Formula	Symmetry	Case	Theory	Specific surface energy [J/m^2]	measured
bcc In	-	(0 0 1) slab, thickness t = 5.7 Å	PBE	0.42	In (phase not stated): mean surface energy 0.674 J/m² (high temperature, printed temperature unit doubtful)
GaInO3	R-3, rhombohedral	(0001) slab, thickness t = 4.7 Å	PBEsol	1.28	-
LuN	Fm-3m	(110) surface, 10.1 Å film	RPBE	2.36	-
rhombohedral Bi	-	(0001) slab, thickness t = 7.8 Å	r2SCAN+D4	0.26	Bi (phase not stated): mean surface energy 0.55 J/m² (523 K, approximate value)